First-principles data

We ran GGA-PBEsol on Mo1 Nb2 S2 Ta1 [No. 99] and found that its density is 9.04 g/cm³, its energy above competing phases is 100 meV/atom and its states at Fermi level is 0.59 per eV per atom.